Computed values

[r2SCAN on HSE06 geometries] monoclinic HfO2 [P21/c], S on O's site next to Si on Hf's site, charge +1, spin 1/2, on the O site with 4 Hf at a mean 2.20 Å, about C1 symmetry, nucleus: O with 1 Si at 1.76 Å and 2 Hf at 2.12 to 2.19 Å, 2.62 Å from the atom with the most spin (remark: this charge is never the stable one; in a test radical the isotropic part was over 25% off the all-electron value): isotropic ¹⁷O HFCC = -4.96 MHz, anisotropic ¹⁷O hyperfine coupling constant b (A∥ = a + 2b) = -3.07 MHz
[DD-PBE0 on HSE06 geometries] theta-Al2O3 [C2/m], interstitial H next to interstitial H, charge -1, spin 1/2, about C1 symmetry, nucleus: O with 3 Al at 1.76 to 1.86 Å, 2.34 Å from the atom with the most spin (remark: this charge is never the stable one): isotropic ¹⁷O HFCC = -31.8 MHz, anisotropic ¹⁷O hyperfine coupling constant b (A∥ = a + 2b) = -7.17 MHz, e²qQ/h for ¹⁷O = 3.80 MHz, Voronoi spin population of the atom = 0.040 electrons
[hybrid DFT (HSE06)] ordered Hf₀.₅Zr₀.₅O₂ [Pc], C_O–C_O pair, polar orthorhombic phase, Hf and Zr in alternate (001) planes, charge +1, spin 1/2, on the O site with 2 Hf and 2 Zr at a mean 2.19 Å and the O site with 2 Hf and 2 Zr at a mean 2.19 Å, about C1 symmetry, nucleus: O with 2 Hf at 2.05 to 2.12 Å and 1 Zr at 2.06 Å, 2.71 Å from the atom with the most spin (remark: this charge is never the stable one): isotropic ¹⁷O HFCC = -8.42 MHz, anisotropic ¹⁷O hyperfine coupling constant b (A∥ = a + 2b) = -4.02 MHz, e²qQ/h for ¹⁷O = 1.34 MHz, asymmetry parameter of the electric-field-gradient (EFG) tensor = 0.66, Voronoi spin population of the atom = 0.029 electrons, integrated s spin density inside the atomic PAW sphere = 0.001 electrons
[DD-PBE0 on HSE06 geometries] monoclinic gallium sesquioxide, In_Ga–S_O pair, charge +1, spin 1/2, on the O site with 3 Ga at a mean 1.91 Å and the Ga site with 6 O at a mean 2.00 Å, about C1 symmetry, nucleus: O with 3 Ga at 1.88 to 2.06 Å and 1 In at 2.18 Å, 3.05 Å from the atom with the most spin (remark: this charge is never the stable one): isotropic ¹⁷O HFCC = -11.6 MHz, anisotropic ¹⁷O hyperfine coupling constant b (A∥ = a + 2b) = -4.28 MHz, e²qQ/h for ¹⁷O = -2.14 MHz, Voronoi spin population of the atom = 0.024 electrons
[hybrid DFT (HSE06)] baddeleyite (zirconium(IV) oxide), C_O–Ga_Zr pair, charge +2, spin 1/2, on the O site with 3 Zr at a mean 2.09 Å, about C1 symmetry, nucleus: O with 1 C at 1.34 Å and 2 Zr at 2.10 to 2.40 Å, 1.34 Å from the atom with the most spin: isotropic ¹⁷O HFCC = -11.3 MHz, anisotropic ¹⁷O hyperfine coupling constant b (A∥ = a + 2b) = -19.1 MHz, e²qQ/h for ¹⁷O = -7.38 MHz, asymmetry parameter of the electric-field-gradient (EFG) tensor = 0.64, Voronoi spin population of the atom = 0.108 electrons, integrated s spin density inside the atomic PAW sphere = 0.002 electrons
[r2SCAN on HSE06 geometries] hafnium(IV) silicate [I4₁/amd], Si_Hf–V_Hf pair, charge 0, spin 1, about C1 symmetry, nucleus: O with 1 Si at 1.70 Å and 1 Hf at 2.37 Å, with the most spin (remark: in a test radical the isotropic part was over 25% off the all-electron value): isotropic ¹⁷O HFCC = -43.3 MHz, anisotropic ¹⁷O hyperfine coupling constant b (A∥ = a + 2b) = -59.4 MHz
[hybrid DFT (HSE06)] rock-salt magnesium monoxide, Ti_Mg–V_Mg pair, charge -2, spin 1, about C2v symmetry, nucleus: O with 6 Mg at 2.10 to 2.12 Å, 4.76 Å from the atom with the most spin, mean of 4 alike: isotropic ¹⁷O HFCC = -0.31 MHz, anisotropic ¹⁷O hyperfine coupling constant b (A∥ = a + 2b) = -0.12 MHz, e²qQ/h for ¹⁷O = 0.08 MHz, Voronoi spin population of the atom = 0.001 electrons